DFT results

Calculations on NaSbO$_{2}$F$_{2}$ (P2$_{1}$/c, No. 14) with r2SCAN + spin-orbit coupling yield a r2SCAN gap with SOC of 3.41 eV. With r2SCAN, we obtain for silver ruthenium oxide (AgRuO$_{3}$) (R$\bar{3}$, No. 148) a computed VBM–CBM gap of 0.6 eV. With r2SCAN+rVV10, we obtain for mercury titanium vanadium sulfide (Hg$_{2}$TiV$_{2}$S$_{6}$) (C2/m, No. 12) a volume magnetization μ$_{0M}$ of 0.12 T and an electron spin polarisation at ε$_{F}$ of 82 %. Calculations on intermetallic VZn$_{13}$ (C2/m, No. 12) with r2SCAN yield an EFG tensor eigenvalue V$_{zz}$ for V of -2.66 ×10²¹ V/m², an asymmetry parameter of the electric field gradient at V of 0.32, an abs(C$_{Q}$) for V of 3.35 MHz and a maximum vanadium nuclear quadrupole resonance (NQR) frequency of 0.710 MHz. With r2SCAN+rVV10, we obtain for francium potassium antimonide (FrK$_{2}$Sb) (Fm$\bar{3}$m, No. 225) an n-type DOS effective mass of 0.14 m0, an electron effective density of states (Nc) at 300 K of 1.4e+18 cm⁻³, an energy difference between the first and second conduction bands of 1.07 eV, a hole effective mass m$_{p}$* of 1.1 m0, a valence-band density-of-states effective mass of 6.9 m0 and an effective density of states in the valence band at 300 K of 4.6e+20 cm⁻³. Calculations on Bi$_{3}$AsS$_{3}$ (P2$_{1}$/m, No. 11) with r2SCAN+rVV10 yield an average Bader volume of Bi of 24.0 Å³, an average Bader volume of As of 27.5 Å³ and an average Bader volume of S of 29.8 Å³. With r2SCAN+rVV10, we obtain for C$_{6}$H$_{5}$BrN$_{2}$ (P2$_{1}$/c, No. 14) an electron effective mass at 6° from the c axis of 2.4 m0, a CB effective mass m$_{e}$* at 6° from the a* direction of 4.3 m0 and an electron effective mass m$_{e}$* along the b direction of 9.7 m0. Calculations on intermetallic TiNiRuIr (Pmmm, No. 47) with r2SCAN yield a G of 132 GPa, a Young modulus of 340 GPa, a Poisson's ratio (μ) of 0.29, a ρ of 12.5 g cm⁻³, a bulk modulus B of 265 GPa and an elastic anisotropy index Aᵁ of 0.93. Calculations on GaSeF (Pnnm) with r2SCAN+rVV10 yield a distance to the convex hull of 99 meV/atom, a cohesion energy of 3.80 eV/atom and a ρ of 4.85 g cm⁻³. Calculations on intermetallic Ba$_{2}$Pt$_{6}$GaSn (C2/m, No. 12) with r2SCAN yield an elastic tensor component C$_{44}$ of 39.6 GPa, an elastic tensor component C$_{55}$ of 30.0 GPa, an elastic tensor component C$_{66}$ of 33.1 GPa, an elastic tensor component C$_{15}$ of -5.6 GPa, an elastic tensor component C$_{25}$ of -13.9 GPa and an elastic tensor component C$_{35}$ of -5.9 GPa. With r2SCAN+rVV10, we obtain for InAl2As3 (Cc) an average Bader volume of In of 22.5 Å³, an average Bader volume of Al of 7.4 Å³ and an average Bader volume of As of 36.2 Å³. Calculations on zirconium telluride (Zr$_{2}$Te$_{3}$) (C2/c, No. 15) with r2SCAN+rVV10 yield a density of states at the Fermi level with spin-orbit coupling of 0.55 per eV per atom.